First-principles data

Calculations on MnIrCo₄ [F4̄3m] with TM (remark: doubtful: it includes the strain energy of another functional's geometry) yield a formation energy of 0.04 eV per atom. With SOGGA, we obtain for InCu [P6₃/mmc] (pressure: 20 GPa) a lowest optical phonon at the zone centre (negative if imaginary) of 147.0 cm⁻¹.